Computed values

Calculations on ordered Ta0.5Nb0.5Pd2 (space group Pmmm) with r2SCAN meta-GGA yield an electron-phonon coupling parameter of 0.446 and a mean free path of electrons at room temperature of 7.628 nm.
With r2SCAN meta-GGA, we obtain for Mo4SiCN2 (space group Pmm2) an electron-phonon coupling parameter of 0.523 and a mean free path of electrons at room temperature of 4.718 nm.